r2SCAN gives Pr₃Sb₅O₁₂ in I4̄3m, #217 a nearest neighbours (Sb–O) of 1.96 Å and a nearest neighbours (Pr–O) of 2.36 Å. r2SCAN+rVV10 predicts that Y2Sb2O in C2/m has an elastic constant (C46) of -8.7 GPa.